Calculated properties

formula, space group, functional, calculated least direct gap [eV], density [g/cm³], energy above competing phases [meV/atom]
La₆WO₁₂, No. 148, HSEsol, 4.70, 6.80, -12